r²SCAN+rVV10 predicts that a polar Pca2_1 Hf$_{0.5}$Zr$_{0.5}$O$_{2}$(001) slab between the (110) faces of two molybdenum electrodes shorted together (8 cation layers thick, ordered alloy, bcc Mo strained to match the film, abrupt interfaces, single domain, polarization relative to cubic fluorite, 1/2 extra N per outermost cation at the top interface, P pointing toward that interface) (remark: not checked against measurements) has an out-of-plane electric field in the film (negative if it opposes the polarization) of 0.7 MV/cm.
HSE predicts that oxygen-vacancy–fluorine complex near the interface of an amorphous ZrO$_{2}$ film on amorphous Al$_{2}$O$_{3}$ (within non-crystalline ZrO$_{2}$, 1.8 Å from interface no. 1) (remark: one site in one model; shallow levels aren't counted) has a stable charge across the gap of amorphous ZrO2 of 1 e.
DD-PBE0 on HSE06 geometries predicts that Ti on Zr's site next to a vacancy of O in monoclinic ZrO2 (P21/c) (charge -1, spin 1/2, on the O site with 3 Zr at a mean 2.09 Å, about C1 symmetry, nucleus: O with 3 Zr at 2.12 to 2.26 Å and 1 Ti at 2.18 Å, 2.18 Å from the atom with the most spin) has an isotropic ¹⁷O hyperfine coupling a of 2.63 MHz, an axial ¹⁷O hyperfine coupling b (A∥ = a + 2b) of 1.98 MHz and a net spin on the atom (in its Voronoi cell) of 0.017 electrons.
HSE06 on r²SCAN geometries gives an In atom (bonded to 5 O; 2.04 Å from the defect) at an O vacancy with one H 2.7 Å away (charge -1; as H on metal; the missing O was bonded to 1 In and 3 Zn; the metals nearest to the vacant site are Zn at 1.6 Å, Zn at 1.8 Å, In at 2.0 Å, Zn at 2.2 Å and Zn at 3.1 Å) in amorphous In-Ga-Zn-O (In:Ga:Zn = 5:1:6) (remark: such values missed their lab check, which had only other elements; a learned potential made the glass; it may ionize in a larger cell; metals trap two of the electrons, and in HSE06 such forms are almost never as stable as charge +1) a quadrupole coupling C_Q of ¹¹⁵In of 265 MHz.
LDA gives perovskite-phase SrTiO$_{3}$ with Ca occupying 4 of the Sr sites in 8 formula units (-2% biaxially strained (111) film, modeled by one quasi-random P1 supercell) (remark: not checked against measurements) a mean in-plane stress (positive if tensile) of -7.1 GPa.
HSE gives a La–Zr defect pair ($\mathrm{La_{Hf}}$–$\mathrm{Zr_{Hf}}$) in o-hafnium oxide (Pca2$_{1}$) (charge 0, spin 1/2, about C1 symmetry, nucleus: Hf with 7 O at 2.03 to 2.26 Å, 4.01 Å from the atom with the most spin) (remark: a lower, rearranged state exists; the electron may be partly the host's own) a net spin on the atom (in its Voronoi cell) of 0.007 electrons, a net p spin on the atom (in its PAW sphere) of 0.003 electrons and a net d spin on the atom (in its PAW sphere) of 0.003 electrons.
HSE predicts that interstitial oxygen near the interface of SiO$_{2}$ on Si$_{3}$N$_{4}$ (5.8 Å into the amorphous SiO2 from interface 1, bonded to 1 O + 1 Si at charge 0, bonded to 2 Si at charge -2, Fermi level at the VBM of amorphous Si3N4, against O2 molecules) (remark: one site in one model; not checked against measurements) has a formation energy (charge 0) of 1.79 eV.
RPBE gives an In dangling bond on an In atom backed by two As and two O, near the interface of Al$_{2}$O$_{3}$ with In-terminated InAs(001) (1.0 Å into the InAs from interface 1, the upper cation-terminated (001) face of InAs against Al2O3, total charge 0, reaction: In-H → bare In + H in a nearby bond) (remark: one path at one site in one model; the bonds that change differ from those named; not checked against measurements) a reaction energy (final less initial state) of -0.05 eV.